Computed values

* KFeS2 [C2/c]: r2SCAN, averaged at 300 K average hole effective mass 1.38 m0
* In2MgSi2O8 [P2_1/c]: r2SCAN, averaged at 300 K average hole effective mass 7.49 m0
* SbSI [C2/m]: r2SCAN, averaged at 300 K average hole effective mass 1.44 m0
* GaBa2GeN [P2_1/m]: a calculation of effective masses (r2SCAN on HSE06's structure, without spin-orbit coupling) average hole effective mass 0.25 m0, electron DOS mass 0.96 m0, minimum directional electron effective mass 0.30 m0, maximum directional electron effective mass 1.04 m0, interband spacing to the next-higher band at the electron band edge 0.13 eV, m*_DOS,h 1.08 m0
* HgPb2Br6 [P-1]: r2SCAN, averaged at 300 K average hole effective mass 1.39 m0
* Zn2As3Br [Cc]: a calculation of effective masses (r2SCAN on HSE06's structure, without spin-orbit coupling) average hole effective mass 0.87 m0, electron DOS mass 0.82 m0, minimum directional electron effective mass 0.37 m0, maximum directional electron effective mass 0.87 m0, interband spacing to the next-higher band at the electron band edge 0.05 eV, m*_DOS,h 1.65 m0
* ScMg4PS4 [Pm]: r2SCAN, averaged at 300 K average hole effective mass 0.44 m0
* Sr2YH7 [Immm]: r2SCAN, averaged at 300 K average hole effective mass 0.30 m0
* Rb2Pd3Se4 [Fmmm]: r2SCAN+rVV10, averaged at 300 K average hole effective mass 1.54 m0
* gallium antimonate (GaSbO4) [Cmmm]: a calculation of effective masses (r2SCAN on HSE06's structure, without spin-orbit coupling) average hole effective mass 1.48 m0, electron DOS mass 0.25 m0, minimum directional electron effective mass 0.23 m0, maximum directional electron effective mass 0.31 m0, interband spacing to the next-higher band at the electron band edge 4.22 eV, m*_DOS,h 1.46 m0
* ThLi8O6 [R-3]: r2SCAN, averaged at 300 K average hole effective mass 3.09 m0
* LiSn(CN2)N [P3m1]: a calculation of effective masses (r2SCAN on HSE06's structure, without spin-orbit coupling) average hole effective mass 4.15 m0, electron DOS mass 0.37 m0, minimum directional electron effective mass 0.20 m0, maximum directional electron effective mass 1.53 m0, interband spacing to the next-higher band at the electron band edge 5.00 eV, m*_DOS,h 7.96 m0